Simulation summary

Calculations on interstitial O near the interface of SiO2 on 4H-SiC(1-100) (0.1 Å into the amorphous SiO2 from interface 2, bonded to 1 C + 2 Si at charge +2, bonded to 2 Si at charge -2) with r²SCAN (remark: one site in one model; one charge is only metastable; the same calculation in HSE06 missed its lab check) yield a (+2/+1) charge transition level above the VBM of 4H-SiC of -0.15 eV.